TiIrGe (space group P-6m2)
functional: DFT (PBEsol)
lowest optical phonon at the zone centre (negative if imaginary): 108.0 cm⁻¹

Na2Nb2Se3S (space group P3m1)
functional: PET-OMAD-S (machine-learned potential)
lowest optical phonon at the zone centre (negative if imaginary): 41.66 cm⁻¹

AuInSb (space group F-43m)
functional: DFT (PBEsol)
lowest optical phonon at the zone centre (negative if imaginary): 93.94 cm⁻¹

Hf6In2N (space group P-3m1)
functional: DFT (PBEsol)
lowest optical phonon at the zone centre (negative if imaginary): 55.19 cm⁻¹

TiCrIrZn (space group F-43m)
functional: r2SCAN meta-GGA
lowest optical phonon at the zone centre (negative if imaginary): 178.2 cm⁻¹

Y2Pt2In (space group P4/mbm)
functional: PET-MAD-S 1.6 (machine-learned potential)
lowest optical phonon at the zone centre (negative if imaginary): 35.10 cm⁻¹

HfPd4Zn5 (space group P4/mmm)
functional: PET-MAD-S 1.6 (machine-learned potential)
lowest optical phonon at the zone centre (negative if imaginary): 55.25 cm⁻¹

InZnVF6 (space group P312)
functional: r2SCAN meta-GGA
lowest optical phonon at the zone centre (negative if imaginary): -674.0 cm⁻¹